monoclinic In3P2Sb in Cm was studied in PET-MAD-S 1.6+D3(BJ) (machine-learned potential), where its energy of formation equals -0.26 eV/atom.
Within PBEsol, rhombohedral MgY2SnO6 in R-3 is found to have an energy of formation of -2.89 eV/atom.